Calculated properties

r2SCAN meta-GGA predicts that a neutral Al vacancy (site 2 of 2) in Al4TiGeO10 in Amm2 (48-atom cell, from the pure elements) has a formation energy of 13.1 eV. PET-OMat-S (machine-learned potential) predicts that neutral antisite Ge on the Pd sublattice (4-fold site) in CaPd2GaGe in P4/nmm (30-atom cell, from the pure elements) has a formation energy of 1.0 eV. r2SCAN-L gives a neutral Si vacancy (5-fold site) in ThOsSi3 in I4mm (25-atom cell, from the pure elements) (remark: doubtful: it includes the strain energy of another functional's geometry) a formation energy of 1.7 eV. MACE-MPA-0 (machine-learned potential) gives a neutral Bi vacancy in YBiO2F2 in P-4m2 (24-atom cell, from the pure elements) a formation energy of 3.7 eV.